DFT results

Cr at a Σ17(530)[001] STGB of bcc Mo (most stable site, one solute atom per 0.87 nm²) was studied in r2SCAN meta-GGA, where its distance between the chromium solute and its closest molybdenum neighbor equals 2.36 Å, its net Bader charge of the Cr solute equals 0.15 e, its Hirshfeld magnetic moment on the Cr solute atom equals 0.00 μB and its site volume of the Cr solute from Voronoi tessellation equals 14.6 Å3.